According to r²SCAN, an interstitial Na atom (Na$_{\mathrm{i}}$) in AlN has a nearest-neighbour distance d$_{NN}$ of Na (neighbour: N), charge +1 of 2.10 Å. At the a collision-limit estimate on PBE0-D3(BJ) level, the gas-phase reaction BiBr → Bi + Br (remark: not checked against measurements; spin-orbit coupling is treated only roughly) shows an upper limit of log10 k∞ (k∞ in s⁻¹) at 200 °C of -13.7, an upper limit of log10 k∞ (k∞ in s⁻¹) at 300 °C of -8.8 and an upper limit of log10 k∞ (k∞ in s⁻¹) at 400 °C of -5.3. At the GGA-PBEsol level, the band of the antisymmetric Hf-O stretch of O bonded to three Hf (mixed with the skeletal bend at Hf bonded to seven O; one mode per cell) at the reacting site after the step HfCl4 → HfCl3* + Cl* on bare m-HfO$_{2}$($\bar{1}$11) (1.3 nm² cell) (remark: not checked against measurements; the product may have lower forms; rough, from few k-points) shows an IR intensity per cell summed over both in-plane directions of 340 km/mol. At the RPBE//r2SCAN+rVV10 level, the etch step (*O)2SiF2 + HF(g) + HF(g) → (*O)SiF3 + *OH + HF(g) (HF breaking the Si-O back bond, with a second HF as the proton's relay) on hydroxylated α-quartz SiO$_{2}$(0001) surface with a geminal silanol density of 9.7 OH/nm² (1.44 nm² cell) (remark: not checked against measurements) shows an E$_{coads}$ of both molecules before reaction (negative if bound) of -0.68 eV, a reaction energy ΔE = E(separated products) − E(separated reactants) of 0.39 eV, an E$_{rxn}$ at the best site found, isolated reactants to isolated products of 0.11 eV and a ΔE$_{rxn}$ (separated reactants → adsorbed products, before desorption) of 0.41 eV. According to HSE06 on r2SCAN geometries (VASP), the P vacancy at the antiphase boundary on (110) in GaP [F-43m] (after sliding sideways from the ideal structure, charge +1, relative to its site in the bulk) (remark: not checked against measurements; the reference site may not be converged) has a site energy at 1.0 Å from the fault center with 1 P and 3 Ga neighbors of -0.854 eV and an E$_{seg}$ (2.9 Å from the fault midplane, coordinated by 4 Ga) of -0.347 eV. At the r²SCAN level, an O atom (neighbours Zn at 1.92 Å (which has 4 O), Zn at 2.08 Å (4 O), In at 2.14 Å (5 O), In at 2.15 Å (5 O); 3.33 Å from the defect) at an O vacancy (charge +2; the missing O was bonded to 3 In and 1 Zn; nearest metals Zn at 2.1 Å, In at 2.2 Å, In at 2.8 Å, In at 2.9 Å and Ga at 3.1 Å) in a-InGaZnO (In:Ga:Zn = 2:1:1) (remark: not checked against measurements; a learned potential made the glass; includes a lasting rearrangement of the glass; without the cell's charged background, about 0.2 eV higher per unit of positive charge; with the core hole its sign may differ) shows an initial-state O 1s binding energy relative to the average for oxygen in the defect-free film of 0.44 eV and a change in the atom's initial-state O 1s binding energy on introducing the defect of 0.56 eV. According to r2SCAN+rVV10, the reaction O-H* + HfCl4 → O-HfCl3* + HCl (first ligand exchange) on Si0.5Ge0.5(100), with OH on each dimer's Si and H on its Ge, on alternate sides of the row (1.22 nm² cell) (remark: one random arrangement of the alloy) has a Hf-O internuclear distance across the new bond in the optimized product structure of 1.88 Å. According to r2SCAN+rVV10, polar orthorhombic (Pca21) HfO2 with Ba on 3.12% of the cation sites and compensating vacancies on 1.56% of the O sites ((001) film at 0% biaxial strain, one quasi-random Hf31BaO63 cell) has a density ρ of 10.369 g/cm³ and an effective infrared-active mode frequency of 304 cm^-1. According to r2SCAN on r2SCAN+rVV10 geometries, Gd_Hf–V_O complex at the 180° (010) domain wall in orthorhombic Pca2_1 HfO$_{2}$ (with the tetragonal pattern reversed and the polar layers in register, which is locally Pbca, charge +1, defect at (0, 0, 0) and (0.25, -0.25, -0.25) of the non-polar parent's cell, 3-fold O site, one defect per 53 Å² of wall) (remark: not checked against measurements; the defect partly reverses its neighbours; the defect changes its form as the wall passes; a layer can be half reversed, so the wall's places are only nominal; the defect's form is only metastable; uncorrected for its images' field, which can attract the wall) has a defect-to-DW binding energy (positive means attraction) of -0.062 eV. At the ωB97M-V//ωB97X-D3(BJ) level, the gas-phase unimolecular decomposition of the MoHF cation to MoH + F⁺ (remark: not checked against measurements) shows a ΔE$_{diss}$(0 K) of 14.07 eV. At the PBE0-D3(BJ)//ωB97X-D3(BJ) level, Rh(PF$_{3}$)⁻ formation through loss of neutral CO in DEA to gaseous Rh(CO)(PF$_{3}$) (remark: not checked against measurements) shows a reaction threshold energy from thermochemistry at 0 K of 0.36 eV. At the optB88-vdW//rev-vdW-DF2 level, SiCl$_{2}$N(C(CH$_{3}$)(NCH(CH$_{3}$)$_{2}$))(CH(CH$_{3}$)$_{2}$)* on CoSi$_{2}$(111) (Si termination) (remark: the same calculation in rev-vdW-DF2 missed its lab check) shows a ΔE$_{f}$ (references: CH$_{4}$(g), NH$_{3}$(g), SiH$_{4}$(g), HCl(g), H$_{2}$(g)) of 2.50 eV. According to scalar-relativistic CCSD(T), a neutral He atom interacting with a neutral Ta atom in vacuum (lowest electronic state found, spin-unrestricted) (remark: unlike r2SCAN's) has a net number of unpaired spins at a separation of 0.4 Å of 3, a net number of unpaired spins at a separation of 0.7 Å of 1, a net number of unpaired spins at a separation of 0.8 Å of 1, a net number of unpaired spins at a separation of 1.6 Å of 3 and a net number of unpaired spins at a separation of 1.8 Å of 3. According to RPBE//rev-vdW-DF2, *CHC(O)CF$_{2}$O → *CHC(CF$_{2}$)O + *O over Cu(111) has an activation energy from the adsorbed reactant of 1.49 eV. According to ωB97M-V//ωB97X-D3(BJ), the gas-phase dissociation MoCl3(NH2)⁺ → MoCl2(NH2) + Cl⁺ (remark: not checked against measurements) has a ΔE$_{diss}$(0 K) of 8.15 eV. At the rev-vdW-DF2//r2SCAN+rVV10 level, the reaction SiCl2(g) + H* → SiHCl2* (insertion in a surface bond) at a surface Si atom on H-terminated Si$_{0.75}$Ge$_{0.25}$(001)-(2×1), pseudomorphically strained to Si (−1.0%) (2.36 nm² cell) (remark: not checked against measurements; one random arrangement of the alloy) shows an adsorption energy before reaction (negative if bound) of -0.55 eV and an energy of the product relative to the separated reactants of -1.72 eV. According to r2SCAN+rVV10//rev-vdW-DF2, decomposition of adsorbed Ti(HCl)(NH) to adsorbed Ti(NH) and adsorbed HCl on N/Ti-terminated TiN(100) (remark: the same calculation in rev-vdW-DF2 missed its lab check; freeing the products takes more than this barrier; only an estimate, as no saddle converged; a reactant or product has no intact minimum; further bonds break past the saddle) has an activation energy from the adsorbed reactant of 0.34 eV. At the ωB97M-V//ωB97X-D3(BJ) level, the gas-phase dissociation Si(vinyl)F2⁻ → SiF2 + C2H3⁻ (remark: not checked against measurements) shows a ΔE$_{diss}$(0 K) of 3.11 eV. According to HSE06 on r2SCAN geometries, an In atom (neighbours O at 2.07, 2.07, 2.18, 2.21, 2.43 and 2.43 Å; nearest metal Zn at 2.93 Å; 7.57 Å from the defect) at an O vacancy holding one H (charge 0; as H on metal; the missing O was bonded to 2 In and 2 Zn; nearest metals Zn at 1.7 Å, Zn at 1.7 Å, In at 2.7 Å, Ga at 3.0 Å and In at 3.2 Å) in non-crystalline InGaZnO$_{4}$ formed by cooling at 270 kelvin per picosecond (remark: a learned potential made the glass; the structure isn't a minimum in HSE06; it may ionize in a larger cell; this form is never the stable one in HSE06) has a N$_{s}$↑ − N$_{s}$↓ in the atom's PAW sphere of 0.001 electrons, a p-electron spin moment of the atom within its PAW sphere of 0.000 electrons and a spin-up minus spin-down d occupation in the atom's PAW sphere of 0.000 electrons. At the transition-state theory on r2SCAN+rVV10 level, MoO2Br2 adsorbed on a full inhibitor layer of acetylacetone (enol) (bound by Hacac → C5H7O2* + ½ H2; 3.3 per nm²), less one molecule per cell, on clean (110) surface of molybdenum (1.54 nm² cell, gas at 10 Pa) (remark: not checked against measurements; with estimated vibrations) shows a log10(equilibrium coverage) of the molecularly adsorbed species at 400 °C, as a fraction of sites and with reactions neglected of 0.0. At the harmonic transition-state theory on rev-vdW-DF2 level, CN_ad → C$_{ad}$ + N_ad on the (10$\bar{1}$1) surface of Ru (remark: this method missed its lab check on barriers) shows a log10 of the rate constant of the forward reaction in s⁻¹ at 200 °C of 1.0, a log10 of the rate constant of the forward reaction in s⁻¹ at 300 °C of 3.1, a log10 of the rate constant of the forward reaction in s⁻¹ at 400 °C of 4.6 and a log10(k$_{rev}$/s⁻¹) at 300 °C, per site at unit coverages of -5.4. At the r2SCAN+rVV10 level, a reorganized amorphous Al$_{2}$O$_{3}$ surface with OH termination after HCl adsorption to a coverage of 5.4 nm⁻² (1.11 nm² cell) (remark: a rebuilt layer, which a real surface needn't reach; one patch of a glass that a learned potential made) shows a ⟨q$_{Bader}$⟩ before modification, surface O sites taking up 1 added H of -1.62 e, a post-modification mean Bader charge of surface O bound to 1 added H of -1.46 e, a mean O–Al back-bond length before modification, for back bonds that stay intact, surface O bonded to 1 of the added H of 1.863 Å and a ⟨d(O–Al)⟩ of the intact back bonds after modification for surface O bonded to 1 of the added H atoms of 1.842 Å. According to r²SCAN, an O atom (of a hydroxyl; neighbours Ga at 1.92 Å (which has 4 O), Ga at 2.22 Å (5 O), In at 2.47 Å (4 O); H at 0.969 Å; 0.97 Å from the defect) at interstitial H (charge -1; as a hydroxyl; nearest metals Ga at 2.4 Å, Ga at 2.5 Å, In at 2.7 Å, Ga at 2.8 Å and In at 3.0 Å) in amorphous indium-gallium oxide (3:1 In:Ga) (remark: not checked against measurements; a learned potential made the glass; it may ionize in a larger cell; metals trap two of the electrons, and in HSE06 such forms are almost never as stable as charge +1; includes a lasting rearrangement of the glass; without the cell's charged background, about 0.2 eV higher per unit of positive charge; with the core hole its sign may differ) has an initial-state O 1s binding energy relative to the average for oxygen in the defect-free film of 1.37 eV and a change in the atom's initial-state O 1s binding energy on introducing the defect of 1.32 eV. At the r²SCAN level, the vacancy–P complex (VN–PSi) in beta-Si$_{3}$N$_{4}$ [No. 176] (charge +2, on the N site with 3 Si at 1.73 to 1.74 Å) (remark: the vacancy's electrons may be shared out unevenly) shows a net Bader charge of one nitrogen atom located 5.1 Å from the centre of the defect of -2.34 e.